surface reaction CHC_ads → C2_ads + H_ads on single-crystal Co(0001) by optB88-vdW//rev-vdW-DF2 (remark: not checked against measurements) => reaction energy E_rxn, non-interacting separate adsorbates 0.49 eV
non-crystalline Zn₂SiO₄, reaction Si-O + H2O → Si-OH + H-O of one molecule with one Si-O bond, at a 1.66 Å scissile bond chosen as representative, where the attacked silicon has 4 O ligands and the leaving oxygen binds 2 Si and 1 Zn at 120° and 121° to the bond by rev-vdW-DF2 on r²SCAN+rVV10 geometries (remark: not checked against measurements; a learned potential made the glass; other bonds change too; the search is unsure in glasses with a metal; includes a lasting rearrangement of the glass) => energy of the pre-reaction complex relative to the gas-phase molecule and the bare glass 0.10 eV
clean copper (100) surface, reaction HfCl4 → HfCl3* + Cl* at a full inhibitor layer of aniline (bound by aniline → C6H6N* + ½ H2; 3.9 per nm²), less one molecule per cell,, surface cell area 1.01 nm², p = 10 Pa by transition-state theory on rev-vdW-DF2//r²SCAN+rVV10 (remark: not checked against measurements; with estimated vibrations) => Arrhenius activation energy referenced to the adsorbed state at 250 °C 0.64 eV, log10[k(250 °C)/s⁻¹] for the adsorbed precursor state reacting 7.0, log10(k_rev/s⁻¹) at 250 °C 11.6, log10 of the forward turnover frequency in s⁻¹ at 250 °C, neglecting the reverse reaction 4.1
the aqueous cleavage of the Si-O bond of SiH2(OH)-OSiH3 (a cluster model of hydrogen silsesquioxane) by HF with H3O⁺, 3 further explicit waters, etchant at 1 mol/L, its parts already together, associative path by ωB97M-V/C-PCM//B3LYP-D4 (remark: this method missed its lab check) => ΔG‡ at 25 °C (maximum rise in G from the reactants or any prior minimum) 64.8 kJ/mol, log10 of the pseudo-first-order Eyring rate constant per bond in s⁻¹ at 25 °C and 1 mol/L preassociated etchant 1.4
adsorbate-free Rh(111), surface Rh atom (bonded to 9 Rh, and to C of the adsorbate; level with the adsorbate-free surface's top heavy atom; one of 3 alike) beside reacted GaMe3 (split into CH3Ga (on Rh) and 2 × CH3 (on Rh)), at a coverage of 1.01/nm² by RPBE ΔSCF on r²SCAN+rVV10 geometries (remark: its lab check passed, but had no case like this; other products may be lower) => BE(Rh 3d5/2) relative to the Fermi edge with single-line experimental calibration 306.96 eV, XPS chemical shift of Rh 3d5/2 from the substrate component -0.26 eV
an interstitial O2 molecule in amorphous Ga-Zn oxide (Ga:Zn = 1:2), at a site beside a void where it rests at charge 0 as a triplet O2 molecule, with O bonded to no metal, and O bonded to no metal by DFT-r2SCAN (remark: a learned potential made the glass; not checked against measurements, and a related check on crystals missed; one site in one model) => (−/0) charge transition level below the CBM 0.34 eV
Ru(0001) (clean) vs. a-TiO₂ (4.1 OH nm⁻²), initial uptake of tricarbonyl(trimethylenemethane)ruthenium after the inhibitor butanal (100 Pa; a layer with a one-molecule gap in each cell wherever it stays), p_precursor = 10 Pa by transition-state theory on rev-vdW-DF2//r²SCAN+rVV10 (no better than guessing on published processes) (remark: this method missed its lab check on sticking probabilities; first steps on ideal surfaces, not a film's selectivity; one patch of a glass that a learned potential made; this approach missed its lab check on selectivity; uptake on Ru(0001) is rough; uptake on TiO2 is rough) => base-10 logarithm of the uptake rate on Ru(0001) relative to TiO₂ at 150 °C 5.6, base-10 logarithm of the uptake rate on Ru(0001) relative to TiO₂ at 250 °C 5.4
δ-ZnCl₂ cut to expose its (100) plane, reaction Zn(PMe3)* + 2 Cl* → Zn vacancy + ZnCl2(PMe3)(g) at a top Zn atom (originally bonded to 4 Cl), 1.82 nm² surface cell by RPBE//r²SCAN+rVV10 (remark: not checked against measurements) => etch product desorption energy 0.70 eV